| formula | symmetry | case | method | conduction band minimum below the vacuum level [eV] |
|---|---|---|---|---|
| Br6 Ca1 Sn2 | #12 | sheet, 2 ML | r2SCAN-L | 3.88 |